DFT results

Q: What does DFT (r2SCAN) give for a slab cut parallel to the (001) plane of Pd<sub>3</sub>AuSn (thickness ≈ 9 Å, indices referred to the ordered cell, Ag substituted for the outermost Sn)?
A: The N(E) within ~0.2 eV of E<sub>F</sub> is 0.390 states/eV per atom.

Q: What does DFT (PBEsol) give for a (100) film of Mg3Pt7 (about 14 Å thick ({110} on the underlying cubic axes), with In for the outermost Mg)?
A: The N(E) within ~0.2 eV of E<sub>F</sub> is 0.573 states/eV per atom.

Q: What does hybrid DFT (HSE06) give for Pt<sub>2</sub>Pd<sub>2</sub>Ni<sub>5</sub>(100) surface (C2/m) (slab thickness = 10.4 Å)?
A: The N(E) within ~0.2 eV of E<sub>F</sub> is 0.291 states/eV per atom, the DOS spin polarization near E<sub>F</sub> is -30.30 % and the largest local magnetic moment (spin contribution) is 1.288 μB.

Q: What does vdW-DF-cx give for Ti<sub>2</sub>CSb(11-20) surface (R-3m) (slab thickness = 9.6 Å)?
A: The N(E) within ~0.2 eV of E<sub>F</sub> is 0.723 states/eV per atom.

Q: What does HISS give for In<sub>6</sub>Al<sub>7</sub>(10-11) surface (R-3m) (slab thickness = 14.3 Å)?
A: The N(E) within ~0.2 eV of E<sub>F</sub> is 0.397 states/eV per atom.

Task: estimate the mBEEF result for a slab cut parallel to the (001) plane of Hf<sub>4</sub>VC<sub>5</sub> (parent-cubic {100} orientation, thickness of about 11 Å, with replacement of the outermost carbon by silicon) (remark: doubtful).
Answer: N(E) within ~0.2 eV of E<sub>F</sub> 0.455 states/eV per atom

Task: estimate the hybrid DFT (HSE06) result for In<sub>2</sub>Te(0001) surface (P-3m1) (slab thickness = 16.6 Å).
Answer: N(E) within ~0.2 eV of E<sub>F</sub> 0.298 states/eV per atom

Task: estimate the OFR2 result for TaNbCo<sub>2</sub>(010) surface (P2<sub>1</sub>/m) (slab thickness = 5.9 Å).
Answer: N(E) within ~0.2 eV of E<sub>F</sub> 1.102 states/eV per atom

Task: estimate the DFT (r2SCAN) result for USiS (P4/nmm).
Answer: N(E) within ~0.2 eV of E<sub>F</sub> 0.706 states/eV per atom, DOS spin polarization near E<sub>F</sub> 58.07 % and largest local magnetic moment (spin contribution) 1.821 μB

Q: What does DFT (PBEsol) give for Y<sub>2</sub>Cu<sub>2</sub>O<sub>5</sub> (C2/m)?
A: The N(E) within ~0.2 eV of E<sub>F</sub> is 0.300 states/eV per atom, the G<sub>Hill</sub> is 59.43 GPa, the Young's modulus (Voigt–Reuss–Hill average) is 156.8 GPa, the Poisson's ratio (Voigt–Reuss–Hill average) is 0.319, the v<sub>L</sub> (polycrystal) is 6.131 km/s and the polycrystalline transverse sound velocity is 3.160 km/s.

Task: estimate the DFT (PBEsol) result for TaZn<sub>8</sub>(100) surface (I4/mmm) (slab thickness = 8.2 Å).
Answer: N(E) within ~0.2 eV of E<sub>F</sub> 0.461 states/eV per atom

Q: What does vdW-DF3-opt2 give for Ta<sub>2</sub>Nb<sub>5</sub>(0001) surface (R-3m) (slab thickness = 19.9 Å)?
A: The N(E) within ~0.2 eV of E<sub>F</sub> is 1.313 states/eV per atom.

Q: What does SCAN+rVV10 give for TaVSi(001) surface (Pnma) (slab thickness = 7.8 Å)?
A: The N(E) within ~0.2 eV of E<sub>F</sub> is 0.657 states/eV per atom.

Q: What does DFT-LDA give for Cu8P (I4/mmm)?
A: The N(E) within ~0.2 eV of E<sub>F</sub> is 0.316 states/eV per atom.

Task: estimate the DFT-LDA result for D019 Ti3Sn (P63/mmc).
Answer: N(E) within ~0.2 eV of E<sub>F</sub> 1.078 states/eV per atom

Task: estimate the DFT (PBEsol) result for MgLa<sub>2</sub>(100) surface (Cmcm) (slab thickness = 7.6 Å).
Answer: N(E) within ~0.2 eV of E<sub>F</sub> 1.288 states/eV per atom

Task: estimate the DFT-LDA result for BaRuP(100) surface (P4/nmm) (slab thickness = 8.1 Å).
Answer: N(E) within ~0.2 eV of E<sub>F</sub> 0.779 states/eV per atom

Task: estimate the HSEsol result for the (110) surface of FeCo2Pt (P4mm) (5.6 Å film).
Answer: N(E) within ~0.2 eV of E<sub>F</sub> 0.272 states/eV per atom, DOS spin polarization near E<sub>F</sub> -13.45 % and largest local magnetic moment (spin contribution) 3.365 μB

Task: estimate the HISS result for HfZrCuSi<sub>4</sub>(001) surface (Cmcm) (slab thickness = 5.5 Å).
Answer: N(E) within ~0.2 eV of E<sub>F</sub> 0.392 states/eV per atom

Q: What does DFT (PBEsol) give for MnAlSi(001) surface (P4/nmm) (slab thickness = 22.8 Å)?
A: The N(E) within ~0.2 eV of E<sub>F</sub> is 0.612 states/eV per atom, the DOS spin polarization near E<sub>F</sub> is -42.21 % and the largest local magnetic moment (spin contribution) is 1.625 μB.

Q: What does DFT-LDA give for In<sub>3</sub>BiTe<sub>4</sub>(100) surface (I4/mmm) (slab thickness = 12.5 Å) (remark: doubtful)?
A: The N(E) within ~0.2 eV of E<sub>F</sub> is 0.474 states/eV per atom.

Q: What does DFT (r2SCAN) give for the (010) surface of TiAl5 (C2/m) (8.5 Å film)?
A: The N(E) within ~0.2 eV of E<sub>F</sub> is 0.468 states/eV per atom.

Task: estimate the optB86b-vdW result for CaMnSb2 (P4/nmm) (remark: not the ground state).
Answer: N(E) within ~0.2 eV of E<sub>F</sub> 0.655 states/eV per atom, DOS spin polarization near E<sub>F</sub> -7.47 % and largest local magnetic moment (spin contribution) 3.008 μB

Q: What does DFT (r2SCAN) give for the (010) surface of Sr2AgZn (Amm2) (6.8 Å film)?
A: The N(E) within ~0.2 eV of E<sub>F</sub> is 0.772 states/eV per atom.

Task: estimate the DFT (PBEsol) result for Ta<sub>5</sub>WC<sub>6</sub>(100) surface (C2/m) (slab thickness = 14.1 Å).
Answer: N(E) within ~0.2 eV of E<sub>F</sub> 0.343 states/eV per atom

Task: estimate the DFT (r2SCAN) result for YFe<sub>2</sub>GeP(100) surface (I4mm) (slab thickness = 7.7 Å).
Answer: N(E) within ~0.2 eV of E<sub>F</sub> 0.430 states/eV per atom, DOS spin polarization near E<sub>F</sub> -39.20 % and largest local magnetic moment (spin contribution) 2.580 μB

Q: What does HISS+SOC give for La<sub>2</sub>AlSi(010) surface (Amm2) (slab thickness = 11.2 Å)?
A: The N(E) within ~0.2 eV of E<sub>F</sub> is 0.740 states/eV per atom.

Q: What does DFT-LDA give for 1T-PdSe<sub>2</sub>(11-20) surface (slab thickness = 3.8 Å)?
A: The N(E) within ~0.2 eV of E<sub>F</sub> is 0.474 states/eV per atom.

Task: estimate the AM05 result for CaMg<sub>5</sub>Ag<sub>2</sub> (Immm).
Answer: N(E) within ~0.2 eV of E<sub>F</sub> 0.485 states/eV per atom

Q: What does WC give for the (11-20) surface of MgB (R-3m) (7.8 Å film)?
A: The N(E) within ~0.2 eV of E<sub>F</sub> is 0.283 states/eV per atom.

Q: What does DFT (PBEsol) give for a slab cut parallel to the (100) plane of V<sub>3</sub>Ga<sub>2</sub> (ca. 10 Å thick, outermost gallium exchanged for zinc)?
A: The N(E) within ~0.2 eV of E<sub>F</sub> is 0.989 states/eV per atom, the DOS spin polarization near E<sub>F</sub> is -8.22 % and the largest local magnetic moment (spin contribution) is 0.315 μB.

Task: estimate the hybrid DFT (HSE06) result for Ti<sub>4</sub>TaRu(010) surface (C2/m) (slab thickness = 6.7 Å).
Answer: N(E) within ~0.2 eV of E<sub>F</sub> 0.725 states/eV per atom